Calculated properties

When HfCl4 adsorbed on a full inhibitor layer of iodoethane (bound by EtI → C2H5* + I*; 2.7 per nm²) on clean Cu(111) surface (1.48 nm² supercell, gas pressure 10 Pa) is calculated with transition-state theory on optB88-vdW//r2SCAN+rVV10 (remark: not checked against measurements; the inhibitors move aside, over an unknown barrier; with estimated vibrations), the log10(equilibrium coverage) of the molecularly adsorbed species at 250 °C, as a fraction of sites and with reactions neglected is -8.4.
When bis(cyclopentadienyl)dihydridomolybdenum adsorbed on amorphous TiO₂ with 4.1×10¹⁴ OH/cm² (1.46 nm² supercell, gas pressure 10 Pa) is calculated with transition-state theory on r2SCAN+rVV10 (remark: not checked against measurements; one patch of a glass that a learned potential made), the log10(equilibrium coverage) of the molecularly adsorbed species at 250 °C, as a fraction of sites and with reactions neglected is -1.5.